With DFT-HSE06, we obtain for Suzuki-type Na₆MgBr₈ a magnetic moment per atom of 0.00 μB/atom.
With DFT-r2SCAN, we obtain for Mo₃Mn₃B₈ (Pmm2) (remark: the magnetic order is undecided) a magnetic moment per atom of 0.00 μB/atom.
With DFT-r2SCAN, we obtain for ordered Zr₄.₅Ti₀.₅In (Pmmm) a magnetic moment per atom of 0.00 μB/atom.
Calculations on Ge₂VO₆ (P4₂/mnm) with r2SCAN+U yield a magnetic moment per atom of 0.00 μB/atom.
Calculations on Sr₅Bi₂O₂ (P4/mmm) with r2SCAN+rVV10 yield a magnetic moment per atom of 0.00 μB/atom.
Calculations on HoWC₂ (Pnma) with DFT-r2SCAN (remark: 4f moments left out) yield a magnetic moment per atom of 0.00 μB/atom.
Calculations on Ba₂SrB₁₈ (P4/mmm) with DFT-r2SCAN yield a magnetic moment per atom of 0.00 μB/atom.
With DFT-r2SCAN, we obtain for Pd2AsSe (P21/c) a magnetic moment per atom of 0.00 μB/atom.